Calculated properties

Compound & Symmetry & Theory & Surface energy [J/m²] \\
\hline
BrCl$_4$IK$_2$PbSn(112) slab & P$\bar{1}$, triclinic & r2SCAN+rVV10 & 0.21 \\